formula; space group; method; formation energy [eV per atom]
TiVO4; Cm; DFT (r2SCAN); -2.97
Ag2HgSnS4; I-42m; r²SCAN+rVV10; -0.29